When WS2 (P63/mmc) is calculated with optB86b-vdW, the softest optical mode frequency at q = 0 (negative if unstable) is 26.21 cm⁻¹.

When Ba2HfZrO6 (P4/mmm) (+1.5% uniaxial strain along [001]) is calculated with PET-MAD-S 1.6+D3(BJ) (machine-learned potential), the volume is 14.7 Å3/atom.